Simulation summary

At the transition-state theory on HSE06-D3(BJ)//r2SCAN+rVV10 level, the reaction Ru(tmm)(CO)3 → Ru(tmm)(CO)2* + CO (Ru(tmm)(CO)3 = tricarbonyl(trimethylenemethane)ruthenium) at a full inhibitor layer of butanoic acid (bound by nPrCOOH + NH2* → C4H7O2* + NH3; 4.3 per nm²), less one molecule per cell, on amorphous Si$_3$N$_4$ with 4.3 NH$_2$ and 4.3 NH per 100 Å² of surface (1.16 nm² surface unit cell, gas-phase pressure of 10 Pa) (remark: not checked against measurements; its edge-sharing tetrahedra may be unusually reactive; one patch of a glass that a learned potential made; the slab has a lower form; with estimated vibrations) shows a lg(r$_{net}$ / s⁻¹) per site, competing pathways excluded, T = 150 °C of -20.8, a lg(r$_{net}$ / s⁻¹) per site, competing pathways excluded, T = 250 °C of -16.9 and a lg(r$_{net}$ / s⁻¹) per site, competing pathways excluded, T = 350 °C of -14.2. According to vdW-DF2, GaMe adsorbed on bare Cu(111) (coverage 1.14 per nm², intact) has a shortest bond from adsorbate Ga to surface Cu of 2.50 angstrom.